DFT results

Formula  Space group  Theory  Result
NdNi2Si2  I4/mmm  DFT (r2SCAN)  mass density 6.77 g/cm³; density of states at the Fermi energy 0.61 per eV per atom
rock-salt CaS  Fm-3m, #225  DFT (r2SCAN)  magnetic moment per atom 0.00 Bohr magnetons per atom
Ru: the Ru(0001) surface with 1 C and 1 O added, structure 37baf0  -  Ours   (PBEsol)  relative energy (starting structure = 0) -1.16 eV
monovacancy in HfO2 (polar phase, CN = 4 site, Δμ(O) = −2 eV)  -  VASP (PBEsol, Makov-Payne)  defect relaxation energy for the first captured electron 1.15 eV; Eb 0.000 eV
Si(001) slab with an additional 2 Cl and 2 H (config. 96384d)  -  Ours   (PBEsol)  relative energy (starting structure = 0) 0.02 eV
AuZr3N2  P4/nmm  DFT (r2SCAN)  mean atomic volume 14.7 Å³/atom
carbon–oxygen complex formed by replacing atoms B(1,1), N(0,0) and N(1,0) with C and N(0,1) with O in hexagonal BN at (+3, +3)% applied strain  -  ΔSCF with r2SCAN  E(triplet) − E(ground state) 2.49 eV
Pt4BiAs4P2  Cc, #9  DFT (r2SCAN)  magnetic moment per atom 0.00 Bohr magnetons per atom